Simulation summary

Ca4PtO6 (space group R-3c), electrons by r²SCAN + SOC -> thermoelectric power at 900 K and a carrier density of 1e+18 cm⁻³ -840 μV K⁻¹, thermoelectric power at 900 K and a carrier density of 1e+19 cm⁻³ -641 μV K⁻¹, thermoelectric power at 900 K and a carrier density of 1e+20 cm⁻³ -443 μV K⁻¹, thermoelectric power at 900 K and a carrier density of 1e+21 cm⁻³ -245 μV K⁻¹
WPr3O6Cl3 (space group P63/m, hexagonal), at 600 K by r2SCAN -> wavenumber below which modes carry 50% of the heat in a polycrystal with 100 nm grains 59 cm⁻¹, wavenumber below which modes carry 90% of the heat in a polycrystal with 100 nm grains 372 cm⁻¹
CrGeNbO6 (space group P42nm, tetragonal), at 600 K by r²SCAN+U -> κL,a 6.5 W/mK, b-direction phonon thermal conductivity kph 6.5 W/mK, lattice part of the thermal conductivity along c 6.6 W/mK
Al2SbO6 (space group P42/mnm, tetragonal) by r2SCAN (remark: may be too low, without LO-TO splitting) -> maximum phonon frequency 790 cm⁻¹
Sn2Sr3O7 (space group I4/mmm, tetragonal), electron transport by HSE06 + SOC -> thermoelectric power at 600 K and a carrier density of 1e+18 cm⁻³ -447 μV K⁻¹, thermoelectric power at 600 K and a carrier density of 1e+19 cm⁻³ -253 μV K⁻¹, thermoelectric power at 600 K and a carrier density of 1e+20 cm⁻³ -94 μV K⁻¹
Mo3WSe8 (space group P-6m2, hexagonal), at 600 K by r²SCAN+rVV10 -> frequency at 50% cumulative lattice thermal conductivity 69 cm⁻¹, frequency at 90% cumulative lattice thermal conductivity 123 cm⁻¹
Ag3PSe4 (space group I-42m) by r²SCAN and r²SCAN+rVV10 -> largest purely electronic Pockels coefficient rel 4.24 pm/V
MoAgO3F (space group P21/m, monoclinic) by r2SCAN -> electronic dielectric constant 4.89, ionic contribution to the dielectric constant 10.7, refractive index n 2.21, linear birefringence 0.391, sub-bandgap reflectance 0.142, optical polarizability 11.4 Å³ per formula unit